According to HSE06 on r2SCAN+rVV10 geometries, a PtSe₂ monolayer on a polar CuInP₂Se₆ monolayer (polar layer strained into a √3×√3 on 1×1 coincidence cell at 30° rotation, with both its copper side and its dipole facing PtSe₂) (remark: not checked against measurements) has a valence band maximum relative to the vacuum above (at Γ in the supercell's folded zone) of -6.110 eV, a fraction of the VBM state localized on layer 1 from the bottom of 4 %, a fraction of the VBM state localized on layer 2 from the bottom of 96 %, a conduction band minimum relative to the vacuum above (at 0.71 of the way from Γ to K in the supercell's folded zone) of -4.174 eV, a contribution of layer 1 from the bottom to the conduction band minimum of 6 % and a contribution of layer 2 from the bottom to the conduction band minimum of 94 %.

At the r2SCAN+rVV10 level, single-layer PtS₂ on top of polar single-layer α-In₂Se₃ (cells: 2×2 on √3×√3, twist: 30°, polar layer: strained to match, dipole away from PtS₂, sixfold side at the interface) (remark: not checked against measurements) shows a valence band maximum relative to the vacuum above (at 0.67 of the way from Γ to M in the supercell's folded zone) of -6.527 eV, a fraction of the VBM state localized on layer 1 from the bottom of 22 %, a fraction of the VBM state localized on layer 2 from the bottom of 78 %, an E_CBM − E_vac (top-side vacuum, Γ of the supercell BZ) of -5.590 eV, a contribution of layer 1 from the bottom to the conduction band minimum of 97 % and a contribution of layer 2 from the bottom to the conduction band minimum of 3 %.

At the r2SCAN+rVV10 level, AbA-BcB-CaC-AbA stacked 4-layer MoSe₂ (stacking sequence read from the bottom up, capital letters denote anions) (remark: not checked against measurements) shows a VBM at Γ relative to the vacuum level above of -5.307 eV, a fraction of the VBM state localized on layer 1 from the bottom of 4 %, a fraction of the VBM state localized on layer 2 from the bottom of 27 %, a fraction of the VBM state localized on layer 3 from the bottom of 50 %, a fraction of the VBM state localized on layer 4 from the bottom of 19 % and a vacuum-aligned CBM at fractional position 0.56 along Γ→K (top-side vacuum reference) of -4.191 eV.

According to LDA, a 0°-aligned SnS₂-on-GaSe heterobilayer with AbbA-BcA stacking order (stacking written from the bottom layer up, anion sites capitalized, lattice mismatch fully accommodated by strain) (remark: not checked against measurements) has a valence band edge E_v relative to the vacuum above the top surface of -6.089 eV and a conduction-band minimum (CBM) measured from the upper-surface vacuum level of -5.472 eV.

At the rev-vdW-DF2 level, SnS₂ on ZrS₂ (antiparallel heterobilayer, AbC AcB stacking) (stacking written from the bottom layer up, anion sites capitalized, lattice mismatch fully accommodated by strain) (remark: not checked against measurements) shows a valence band edge E_v relative to the vacuum above the top surface of -6.597 eV and a conduction-band minimum (CBM) measured from the upper-surface vacuum level of -5.461 eV.

According to optB86b-vdW, 4-layer WSe₂ with mixed R- and H-type stacking (AbA BcB CbC BcB) (stacking sequence read from the bottom up, capital letters denote anions) (remark: not checked against measurements) has a valence band edge E_v relative to the vacuum above the top surface of -5.075 eV and a conduction-band minimum (CBM) measured from the upper-surface vacuum level of -3.973 eV.

According to rev-vdW-DF2, a MoSSe/MoSe₂ heterobilayer with AbA BaB stacking (MoSSe on top, Se-Mo-S from bottom to top) (stacking written from the bottom layer up, anion sites capitalized, lattice mismatch fully accommodated by strain) (remark: not checked against measurements) has a valence band edge E_v relative to the vacuum above the top surface of -6.053 eV and a conduction-band minimum (CBM) measured from the upper-surface vacuum level of -4.893 eV.

According to HSE06 on r2SCAN+rVV10 geometries, 6 ML WS₂ with layer sequence (AbA)(BcB)(CaC)(AbA)(BcB)(CaC) (stacking sequence read from the bottom up, capital letters denote anions) (remark: not checked against measurements) has a VBM at Γ relative to the vacuum level above of -5.600 eV, a fraction of the VBM state localized on layer 1 from the bottom of 0.00 %, a fraction of the VBM state localized on layer 2 from the bottom of 3 %, a fraction of the VBM state localized on layer 3 from the bottom of 14 %, a fraction of the VBM state localized on layer 4 from the bottom of 32 % and a fraction of the VBM state localized on layer 5 from the bottom of 38 %.